Calculated properties

crystal & system & functional & remark & result \\
\hline
antiparallel bilayer of CdI2-type ZnBr2 on SnS2 in AbC CbA stacking & atomic planes listed from the bottom, A/B/C for anions, layers strained to share one in-plane unit cell & HSE06-D3(BJ) on r²SCAN+rVV10 geometries & not checked against measurements; sensitive to the layer spacing, which this method didn't relax & total energy relative to the AbC AcB stacking 83.32 meV per unit cell \\
AbC CbA-derived ZrSSe/HfSe$_{2}$ bilayer with the upper ZrSSe layer translated by 7/12 of the long diagonal, Se-Zr-S from the bottom & bottom-up stacking notation with anions in capitals, lattice-matched by strain, the AbC AcB registry lies at 1/3 & r²SCAN+rVV10 & not checked against measurements & total energy relative to the AbC AcB stacking 7.08 meV per unit cell; interlayer distance between facing atomic planes 3.233 Å; electrostatic potential difference (vacuum above minus vacuum below) -0.6 mV \\
SnSe$_{2}$ under SnSSe (S-Sn-Se from the bottom), AbC BaC-stacked bilayer & atomic planes listed from the bottom, A/B/C for anions, layers strained to share one in-plane unit cell & r²SCAN+rVV10 & not checked against measurements & total energy relative to the AbC AcB stacking -1.87 meV per unit cell; interlayer distance between facing atomic planes 3.046 Å; electrostatic potential difference (vacuum above minus vacuum below) 207.4 mV; interlayer shear mode (SM) frequency for rigid layers 17.2 cm⁻¹; interlayer breathing frequency ω$_{LB}$ in the rigid-layer model 26.9 cm⁻¹; net electron gain of the top layer from the bottom layer 3.01 ×10¹² cm⁻² \\
AbC CbA-derived ZrSSe/SnSe$_{2}$ bilayer with the upper ZrSSe layer translated by 1/6 of the long diagonal, S-Zr-Se from the bottom & bottom-up stacking notation with anions in capitals, lattice-matched by strain, the AbC AcB registry lies at 1/3 & r²SCAN+rVV10 & not checked against measurements & total energy relative to the AbC AcB stacking 37.16 meV per unit cell; interlayer distance between facing atomic planes 3.447 Å; electrostatic potential difference (vacuum above minus vacuum below) -135.3 mV \\